According to r2SCAN, an O atom (bonded to 1 In and 2 Ga; 2.47 Å from the defect) at an O vacancy (charge +2; the missing O was bonded to 1 In and 2 Ga; nearest metals Ga at 1.7 Å, Ga at 1.8 Å, In at 2.1 Å, Ga at 3.0 Å and Ga at 3.2 Å) in amorphous In-Ga-O with In:Ga = 1:1 (remark: such values missed their lab check; a learned potential made the glass) has a quadrupole coupling C_Q of ¹⁷O of 5.09 MHz and a field-gradient asymmetry η of 0.41.

At the r2SCAN level, an O atom (bonded to 1 In, 1 Ga and 2 Zn; 2.18 Å from the defect) at interstitial H (charge -1; as a hydroxyl; nearest metals Zn at 2.4 Å, Zn at 2.5 Å, Zn at 2.8 Å, In at 2.9 Å and Ga at 2.9 Å) in amorphous indium gallium zinc oxide with an atomic ratio of In:Ga:Zn = 1:3:2 (remark: such values missed their lab check; a learned potential made the glass; metals trap two of the electrons, and in HSE06 such forms are almost never as stable as charge +1) shows a quadrupole coupling C_Q of ¹⁷O of 4.78 MHz and a field-gradient asymmetry η of 0.16.